- RuO2(100) on a NbRu(101) substrate: r²SCAN+rVV10 interfacial work of separation 4.76 J m-2, shortest distance across the interface 2.07 Å, contact potential difference 1.32 eV
- Bi2Ir2O7(100) on a FeNi3(100) substrate: r²SCAN+rVV10 interfacial work of separation 2.41 J m-2, shortest distance across the interface 1.84 Å, contact potential difference 0.20 eV
- Sn(100) on PtSi(011) (MnP structure): r²SCAN+rVV10 interfacial work of separation 1.61 J m-2, work of adhesion (capped at twice the metal surface energy) 1.19 J m-2, Young contact angle θY 0 degrees, interfacial distance 2.07 Å
- GaP(110) on an orthorhombic BiVO4(010) substrate: r²SCAN+rVV10 interfacial work of separation 0.47 J m-2, shortest distance across the interface 1.94 Å, interface dipole (ID) 0.29 eV
- AlNbO4(110) on a LuNiSb(110) substrate: r²SCAN+rVV10 interfacial work of separation 1.72 J m-2, shortest distance across the interface 2.07 Å, interface dipole (ID) 0.23 eV
- cubic GeTe(100) on a cubic ZnS(110) substrate: r²SCAN+rVV10 interfacial work of separation 0.36 J m-2, shortest distance across the interface 2.48 Å, interface dipole (ID) -0.65 eV
- Ni(001) on HfO2(−111) (baddeleyite structure): r²SCAN+rVV10 (remark: this method failed a lab check: a work of adhesion's change between two substrates) interfacial work of separation 1.67 J m-2, work of adhesion (capped at twice the metal surface energy) 1.67 J m-2, Young contact angle θY 115 degrees
- TiSi2(010) (Fddd) on a Li3TaO4(001) substrate: r²SCAN+rVV10 (remark: this method failed a lab check: work of separation) interfacial work of separation 1.03 J m-2
- HgCdTe2(001) [zincblende (100)] on an OsAl2(001) substrate: r²SCAN+rVV10 interfacial work of separation 1.32 J m-2, shortest distance across the interface 2.51 Å, interface dipole (ID) 1.03 eV
- Ag(111) on a KLaTe2(10-14) substrate: r²SCAN+rVV10 (remark: this method failed a lab check: work of separation) interfacial work of separation 0.82 J m-2
- Te3SeO8(001) on a LaOF(100) substrate: r²SCAN+rVV10 interfacial work of separation 0.51 J m-2, shortest distance across the interface 1.74 Å, interface dipole (ID) 1.26 eV
- I4/mmm CsAuCl3(001) on R-3m B6O(01-12): r²SCAN+rVV10 interfacial work of separation 0.45 J m-2, shortest distance across the interface 1.89 Å, interface dipole (ID) -0.84 eV
- LuMg(100) on a Hf(10-10) substrate: r²SCAN+rVV10 interfacial work of separation 2.84 J m-2, shortest distance across the interface 2.91 Å, contact potential difference -0.77 eV
- Ir(110) on a LaSn3(110) substrate: r²SCAN+rVV10 interfacial work of separation 3.86 J m-2, shortest distance across the interface 2.69 Å, contact potential difference 0.79 eV
- Li3N(10-10) on a trigonal Si3N4(10-10) substrate: r²SCAN+rVV10 interfacial work of separation 3.41 J m-2, shortest distance across the interface 1.66 Å, interface dipole (ID) -1.30 eV
- NiAl(110) on an InSb(110) substrate: r²SCAN+rVV10 (remark: this method failed a lab check: work of separation) interfacial work of separation 1.30 J m-2
- HfN(100) on a LaMg2(100) substrate: r²SCAN+rVV10 interfacial work of separation 1.89 J m-2, shortest distance across the interface 2.27 Å, contact potential difference -1.20 eV
- AlInN2(100) [wurtzite (11-20)] on a ZnSb(100) substrate: r²SCAN+rVV10 interfacial work of separation 1.49 J m-2, shortest distance across the interface 1.96 Å, interface dipole (ID) -1.14 eV
- PrMg(110) on a trigonal Si3N4(10-10) substrate: r²SCAN+rVV10 (remark: this method failed a lab check: work of separation) interfacial work of separation 3.03 J m-2
- SiTe2(0001) on a Dy(0001) substrate: r²SCAN+rVV10 interfacial work of separation 2.57 J m-2, shortest distance across the interface 2.85 Å, contact potential difference 1.63 eV
- tetragonal YSi2(101) on a cubic ZrO2(111) substrate: r²SCAN+rVV10 (remark: this method failed a lab check: work of separation) interfacial work of separation 0.98 J m-2
- P42/ncm AuBr(001) on P-43n Ag3PO4(100): r²SCAN+rVV10 interfacial work of separation 0.40 J m-2, shortest distance across the interface 2.89 Å, interface dipole (ID) -0.93 eV
- RuO2(110) on a BAs(100) substrate: r²SCAN+rVV10 (remark: this method failed a lab check: work of separation) interfacial work of separation 2.25 J m-2
- Ba2CaWO6(112) on an AlSb(110) substrate: r²SCAN+rVV10 interfacial work of separation 1.14 J m-2, shortest distance across the interface 1.75 Å, interface dipole (ID) -1.20 eV
- monoclinic HfZrO4(102) [ferroelectric hafnia (210)] on a RuP2(010) substrate: r²SCAN+rVV10 interfacial work of separation 1.27 J m-2, shortest distance across the interface 2.25 Å, interface dipole (ID) -0.39 eV
- CoSi(110) on a MoO3(100) substrate: r²SCAN+rVV10 (remark: this method failed a lab check: work of separation) interfacial work of separation 1.27 J m-2
- Pt(111) on a TiGe2(111) substrate: r²SCAN+rVV10 interfacial work of separation 3.60 J m-2, shortest distance across the interface 2.31 Å, contact potential difference 1.34 eV
- Y(0001) in contact with C-terminated antiperovskite-type Ti3AlC(001): r²SCAN+rVV10 interfacial work of separation 2.72 J m-2, work of adhesion (capped at twice the metal surface energy) 2.42 J m-2, Young contact angle θY 0 degrees, interfacial distance 2.23 Å
- Ba2ZrS4(001) on an InGa3N4(010) [wurtzite (11-20)] substrate: r²SCAN+rVV10 interfacial work of separation 0.78 J m-2, shortest distance across the interface 2.42 Å, interface dipole (ID) -1.21 eV
- FePt(100) on a ThS2(001) substrate: r²SCAN+rVV10 (remark: this method failed a lab check: work of separation) interfacial work of separation 2.14 J m-2
- Pb(111) in contact with C(0001) (graphite type): r²SCAN+rVV10 (remark: this method failed its lab check) interfacial work of separation 0.41 J m-2, work of adhesion (capped at twice the metal surface energy) 0.41 J m-2, Young contact angle θY 96 degrees; vs expt.: Pb on C (graphite): work of adhesion 0.075 J/m² (liquid metal, contact angle)
- SiC2N4(110) on a TlInS2(0001) substrate: r²SCAN+rVV10 interfacial work of separation 0.19 J m-2, shortest distance across the interface 2.41 Å, interface dipole (ID) 1.37 eV